Q: What does PBEsol give for Ru substituting for Co in Ti2CoGa (P4/mmm) (1 in 8)?
A: The substitutional energy is -0.28 eV.

Task: estimate the MVS result for a (11-20)-oriented rubidium hydrogen sulfide surface (No. 160) (7.7 Å film).
Answer: conduction band minimum below the vacuum level 0.84 eV

Task: estimate the LDA result for a (100)-oriented CuY2Se surface (No. 63) (7.7 Å film).
Answer: near-Fermi-level density of states (DOS, window half-width ≈ 0.2 eV) 0.981 states/eV per atom

Q: What does LDA give for the (100) surface of MgZn2Se2Te (Imm2) (8.3 Å film)?
A: The ionisation energy is 5.96 eV.

Q: What does HSE12s give for SnZrS4 (No. 31)?
A: The computed band gap E_g is 0.94 eV.

Task: estimate the optB88-vdW result for a (001)-oriented AlY2 surface (No. 62) (14.1 Å film) (remark: doubtful: it includes the strain energy of another functional's geometry).
Answer: E_surf 1.40 J/m^2

Task: estimate the r2SCAN result for the point defect Sn_{Pb} in PbCuYS3 (No. 62) (1 in 8).
Answer: computed widest gap in the density of states around E_F 1.808 eV and computed electronic gap between occupied and empty levels 1.808 eV

Q: What does r2SCAN give for the point defect Vac_{Cr}[0] in Cr2WTa (No. 225) (32-atom cell)?
A: The near-Fermi-level density of states (DOS, window half-width ≈ 0.4 eV) is 0.701 states/eV per atom.

Task: estimate the vdW-DF-C09 result for the point defect Ti_{Zr} in Nb3ZrC3 (No. 160) (1 in 4) (remark: doubtful: it includes the strain energy of another functional's geometry).
Answer: substitutional energy -0.09 eV

Task: estimate the r2SCAN-L result for the point defect Zr_{i}[0] in Pt2ZrSi2 (No. 129) (40-atom cell, from the pure elements) (remark: doubtful: it includes the strain energy of another functional's geometry).
Answer: defect formation enthalpy ΔH_f 3.91 eV

Task: estimate the PBEsol result for the (100) surface of TaCo3 (I4/mmm) (5.4 Å film).
Answer: near-Fermi-level density of states (DOS, window half-width ≈ 0.2 eV) 1.487 states/eV per atom, spin polarisation in the vicinity of the Fermi level -33.05 % and largest atomic spin magnetic moment 1.490 μB

Task: estimate the r2SCAN result for HfYN2 (No. 166).
Answer: near-Fermi-level density of states (DOS, window half-width ≈ 0.2 eV) 0.213 states/eV per atom and average Fermi velocity 9.127 10⁵ m/s

Task: estimate the PET-OMAD-S (machine-learned potential) result for HgSnS2 (No. 164).
Answer: polycrystalline shear modulus in the Voigt-Reuss-Hill approximation 12.61 GPa, Hill Young's modulus E_H 32.48 GPa, C11 87.54 GPa, C12 24.76 GPa, C13 8.14 GPa and C33 23.59 GPa

Q: What does HSE06 give for Si substituting for Ge (6-fold site) in titanite-type CaGe2O5 (C2/c) (1 in 8)?
A: The computed widest gap in the density of states around E_F is 4.736 eV and the computed electronic gap between occupied and empty levels is 4.736 eV.

Q: What does PBEsol give for NaAuS (P63/mmc)?
A: The computed electronic gap between occupied and empty levels is 0.000 eV.

Task: estimate the r2SCAN result for 1T'-TaTe2 (C2/m).
Answer: near-Fermi-level density of states (DOS, window half-width ≈ 0.4 eV) 0.366 states/eV per atom